First-principles data

We ran HSE06 hybrid DFT on a pair made of Hf-site Ba and Hf-site Ba (BaHf–BaHf) in m-hafnia (charge -1, spin 1/2, about C1 symmetry, nucleus: O with 1 O at 2.01 Å, 2 Hf at 2.01 to 2.32 Å and 2 Ba at 2.45 to 2.57 Å, part of the defect and with the most spin) (remark: this charge is never the stable one) and found that its ¹⁷O Fermi contact term is -69.3 MHz, its ¹⁷O anisotropic hfi parameter (A∥ − a)/2 is -87.7 MHz, its ¹⁷O quadrupolar coupling constant CQ is -8.25 MHz, its asymmetry parameter of the electric-field-gradient (EFG) tensor is 0.23, its Voronoi atomic spin population ρ is 0.535 electrons and its s contribution to the site's PAW-sphere spin magnetisation is 0.012 electrons.